## NbGaO$_3$ (space group P2$_1$/c)
r2SCAN meta-GGA results
crystallographic density D$_x$: 5.71 g/cm³
formation energy with respect to competing phases: 111 meV/atom
cohesive energy (E$_{coh}$): 5.83 eV per atom

## IrNi$_3$O$_5$ (space group C2/c)
r2SCAN+U results
remark: the magnetic order is undecided
max. atomic moment: 1.69 μ_B
saturation magnetic polarisation J$_s$: 0.13 T
magnitude of the spin polarisation of the Fermi-level density of states: 98 %
energy change from FM to the most stable non-FM ordering: -51 meV per magnetic atom

## Be$_2$B$_6$O$_{11}$ (space group P1)
r2SCAN meta-GGA results
average volume per atom: 7.1 A^3/atom

## MoNbCo$_2$S$_6$ (space group P6$_3$/mmc)
r2SCAN+rVV10 results
formation enthalpy: -0.76 eV per atom

## MnP-type VAs (space group Pnma), double counting: fixed, bands: pbesol, kelvin: 600
PBEsol+DMFT at 600 K with a fixed double counting results
smaller of the magnetic-ion shares of the valence and conduction band edge states in DMFT, taken as 0 when no gap exists or a wide band sets it: 0.00 %

## Cu$_4$OI$_2$ (space group Cmme)
r2SCAN+rVV10 results
calculated E$_g$^dir: 0.24 eV

## TaTiMgNaO$_6$ (space group P2$_1$)
DFT (PBEsol) results
crystallographic density D$_x$: 5.81 g/cm³
formation energy with respect to competing phases: 66 meV/atom

## K2Na3B3 (space group I4/mmm), no spin
r2SCAN meta-GGA results
formation enthalpy: 0.01 eV per atom